Computed values

The reaction H2O(g) → OH* + H* (dissociative adsorption) at the two atoms of one dimer (bare Si and bare Si) on 3C-SiC(001)-2×1, otherwise covered with H (1.52 nm² simulation cell) was studied in r²SCAN+rVV10 (remark: this method missed its lab check on barriers), where its transition-state energy relative to the adsorbed state equals 0.34 eV, its transition state energy with respect to the isolated reactants equals -0.95 eV and its reverse activation energy equals 3.05 eV.
Within r²SCAN+rVV10, CF4 on the bare copper (100) surface (molecular adsorption, coverage 0.99 nm⁻²) (remark: this method missed its lab check) is found to have a binding energy to the surface (negative if bound) of -0.21 eV.
Within PBEsol on HSE06 geometries, the complex formed by B replacing Al and Mg replacing Al in wurtzite AlN in P63mc (charge 0, spin 1/2, about Cs symmetry, nucleus: Al with 4 N at 1.84 to 1.89 Å, 1.89 Å from the atom with the most spin, mean of 2 alike) is found to have a ²⁷Al quadrupolar coupling constant of 4.43 MHz and a Voronoi spin population of the atom of 0.001 electrons.
Within PBEsol, Co-doped wurtzite ZnO with Co on 16.7% of cation sites (σ = 0, single SQS configuration, Zn40Co8O48) (remark: not checked against measurements) is found to have an a lattice parameter of 3.223 angstrom and a unit-cell parameter c of 5.211 angstrom.
Within LAK on r²SCAN geometries, an O atom (bonded to 1 In and 3 Zn; to 1 In and 2 Zn without the defect; 3.84 Å from the defect) at interstitial H (charge +1; as a hydroxyl; nearest metals Zn at 2.4 Å, Zn at 2.4 Å, In at 2.6 Å, Ga at 2.7 Å and In at 2.9 Å) in amorphous InGaZnO_x (In/Ga/Zn molar ratio 5/1/6) (remark: such values missed their lab check; a learned potential made the glass) is found to have a ¹⁷O quadrupole coupling constant (C_Q) of 1.66 MHz.
The complex formed by Ge replacing Si and interstitial Li in quartz (SiO2) in P3221 (charge state -1) was studied in r²SCAN, where its average Bader charge of 2 O atoms 1.4 Å from the defect center equals -1.52 e, its Bader effective charge of an individual O atom at a distance of 2.1 Å from the defect center equals -1.48 e, its Bader effective charge of an individual O atom at a distance of 2.4 Å from the defect center equals -1.58 e, its average Bader charge of 2 Si atoms 2.9 Å from the defect center equals 3.25 e, its Bader effective charge of an individual O atom at a distance of 3.3 Å from the defect center equals -1.64 e and its Bader effective charge of an individual Si atom at a distance of 3.4 Å from the defect center equals 3.24 e.
Within r²SCAN + harmonic transition-state theory, Br interstitial migration in TiAl in P4/mmm (along [001], the fastest diffusion direction, p(HBr) = p(H2) = 1 bar, assuming a dilute solution and no compound formation) (remark: not checked against measurements; run without spin, though r2SCAN would give the crystal moments) is found to have a log10 P (permeability in atoms/m/s, T = 100 °C) of -66.7, a log10 P (permeability in atoms/m/s, T = 400 °C) of -29.2 and a log10 P (permeability in atoms/m/s, T = 800 °C) of -11.8.
Within r²SCAN+rVV10//rev-vdW-DF2, AlH(CH3)2(ads) → Al(CH3)2(ads) + H(ads) over Cp-precovered (3.7 per nm²) Al/Ni-terminated NiAl(110) (periodic surface cell of 1.64 square nanometres) (remark: the same calculation in rev-vdW-DF2 missed its lab check on clean surfaces' barriers; the layer rearranges into a higher form than its reference, and a lower one may exist; any barrier to entering the layer is left out) is found to have a transition-state energy referenced to the vapor-phase reactant of -1.11 eV.
Within r²SCAN, Pd interstitial migration in Cu2O in Pn-3m (path: the lowest for long-range travel, charge 0) (remark: not checked against measurements) is found to have an activation barrier for hopping of 0.33 eV.
the aqueous cleavage of the Ge-O bond of Ge(GeH3)3-OGeH3 (a cluster model of germanium's native oxide) by H2O2 (keeping its O-O bond) (3 more waters included explicitly, 1 mol dm⁻³ etchant, proceeds directly with no adduct) was studied in ωB97M-V/C-PCM//B3LYP-D4 (remark: this method missed its lab check; the change with temperature is unreliable; rough, as its top isn't a saddle), where its log₁₀(k_TST/s⁻¹) per bond (80 °C, [etchant] = 1 M) equals -9.0.
the reaction N2H4* → 2 NH2* on Rh(211) precovered with 1.7 acac per nm² (1.78 nm² cell, acac: acetylacetonate) was studied in harmonic transition-state theory on optB88-vdW//rev-vdW-DF2 (remark: the same calculation in rev-vdW-DF2 missed its lab check on clean surfaces' barriers; any barrier to entering the layer is left out), where its log₁₀ of the reaction probability per gas-surface collision at 300 °C, without blocking by the layer equals 0.0.
An Au substitutional in diamond-cubic Ge (at the measured lattice, charge 0, spin 1/2, about Cs symmetry, nucleus: Ge with 4 Ge at 2.44 to 2.45 Å, 4.0 Å from the atom with the most spin, mean of 2 alike) was studied in HSE06 (remark: sensitive to the k-mesh), where its Voronoi spin population of the atom equals 0.017 electrons, its spin-up minus spin-down s occupation in the atom's PAW sphere equals 0.002 electrons and its l = 1 component of the spin population in the atom's PAW sphere equals 0.009 electrons.
the aqueous reaction SiF3(CH2CH3) + HF → CH3(CH3) + SiF4 (undissociated molecules at 1 mol/L in pure water, no explicit solvent) was studied in r²SCAN-D4/SMD//B3LYP-D4 (remark: checked against only a few measurements; the continuum hydrates HF too weakly), where its change in Gibbs energy on reaction at 25 °C equals -109.9 kJ mol⁻¹.
Within r²SCAN+rVV10, a loss peak (mostly the scissor of SH2 bonded to Zn; the higher in wavenumber of 2 such) in the infrared difference spectrum (after less before, reacting groups only, field normal to the surface, 20 cm-1 line width) of the step S-H* + MoO2Cl2 → S-MoO2Cl* + HCl on sphalerite-type ZnS(110) with a 2:1 mix of molecular and dissociated (SH + H) H2S, totaling one molecule per surface Zn (slab model with a cell area of 1.2 nm²) (remark: the product may have lower forms) is found to have an ω_harm of 1170 cm^-1.
Within r²SCAN molecular dynamics, the recoil ejection of F from the surface of fluorinated m-HfO2(001) with a bridging-F coverage of 7.6 nm⁻², subsequently modified by exchanging O for 2 F at 5.7 nm⁻² (PKA: F with 3 F–Hf bonds to the surface, depth from topmost atom: 2.37 Å, E_PKA = 16.62 eV, direction: outward normal, cell: 1.06 nm², temperature: 0 K, one trajectory) is found to have a potential energy change at 44.93 fs of 9.60 eV, a potential energy change at 55.16 fs of 10.45 eV and a potential energy change at 67.64 fs of 10.40 eV.
An O atom (bonded to 1 Zn at 1.98 Å and 3 Hf at 2.06 to 2.55 Å; 2.1 Å from the defect's centre; 1.8 Å into the amorphous HfO2 from the interface) at an O vacancy (charge 0; 0.1 Å into the amorphous HfO2 from the interface) in a stack of amorphous HfO2 on amorphous In3GaZn2O8 was studied in r²SCAN ΔSCF on HSE06 geometries (remark: atoms' shifts narrowly missed their lab check; one small model of the interface), where its O 1s XPS peak shift toward higher binding energy from the average position inside the amorphous HfO2 before the defect is introduced equals 0.15 eV.